compound, symmetry, system, method, remark, work function φ [eV], experiment
millerite (nickel(II) sulfide), #160, "(112̄0) face, thickness t = 4.7 Å", GGA-PBEsol, -, 5.16, -
L10 IrV, #123, "(110) face, thickness t = 5.8 Å", vdW-DF-cx, -, 4.62, -
Hf₂CrN₃, #164, "(101̄0) face, thickness t = 5.5 Å", GGA-PBE, -, 3.51, -
Heusler NbRu₂Al, -, "(110) face, thickness t = 6.6 Å", GGA-PBE, -, 4.52, -
β-tungsten monoboride, -, "(001) face, thickness t = 7.8 Å", r²SCAN, -, 4.56, -
rhombohedral bismuth, -, "(0001) face, thickness t = 11.6 Å", GGA-PBE, -, 4.22, "Bi (α-As type, R-3m): work function 4.3 eV"
WRuN, #129, "(100) face, thickness t = 4.2 Å", GGA-PBE, -, 4.63, -
Hf₂As₂BrI, #25, "two-dimensional crystal, N = 2 layers", PBE+D3(BJ), doubtful, 5.09, -
WCoSi, #62, "(100) face, thickness t = 9.0 Å", GGA-PBE, -, 4.82, -
WMo, #65, "(010) face, thickness t = 6.7 Å", LDA, -, 4.77, -
LaNiSnH₂, #194, "(112̄0) face, thickness t = 8.9 Å", GGA-PBEsol, -, 3.98, -
AuIn₂, #129, "(100) face, thickness t = 3.5 Å", GGA-PBEsol, -, 3.98, -
SrCu₂As₂, #139, "(100) face, thickness t = 4.1 Å", r²SCAN, -, 3.41, -
TaWMo₂, #225, "(110) face, thickness t = 4.5 Å", r2SCAN+rVV10, -, 4.57, -
CaC2-type lanthanum dicarbide, -, "(110) face, thickness t = 8.4 Å", LDA, -, 2.88, -
MoP₂ (molybdenum diphosphide), #12, "(100) face, thickness t = 14.9 Å", LDA, -, 4.73, -